Calculated properties

HSE06 + one-dimensional multiphonon theory run on HZO in Pc, nitrogen interstitial (N_{i}), spin-polarized, total moment 1 μB at charge state +4 and 0 μB at charge state +3, not the lowest-energy structure but a metastable one at charge state +3 (remark: one charge is never the lowest (negative U); an unsure charge correction; the host also self-traps holes; the repulsion is overstated; such values missed their lab check badly, and real capture can be far faster) finished: direct MPE hole capture cross section at 300 K (initial charge +3) = 1.5e-23 cm², direct MPE hole capture cross section at 450 K (initial charge +3) = 3.4e-22 cm², hole trapping coefficient at 300 K via direct multiphonon emission, trap charge state +3 prior to capture = 1.1e-16 cm³/s, Ea of the hole-capture cross-section σp(T) around 300 K (initial charge state q = +3) = 0.22 eV